Simulation summary

DFT (r2SCAN) gives Ge on the Ti site (Ge_Ti) in C15 TiCo₂ (x_Ge = 12.5%) a density of states within about 0.4 eV of the Fermi level of 1.002 states/eV per atom, a spin polarisation near the Fermi level of -35.06 %, a net spin moment of the cell of 17.08 μB and a largest spin moment on one atom of 1.548 μB.
hybrid DFT (HSE06) gives Mo₃PdSe₈ (R3̄, No. 148) a density of states within about 0.4 eV of the Fermi level of 0.178 states/eV per atom, a spin polarisation near the Fermi level of -72.70 %, a largest spin moment on one atom of 1.780 μB and an energy of mixing from PdSe2 and MoSe2 in the Pa-3 structure of -0.838 meV/atom.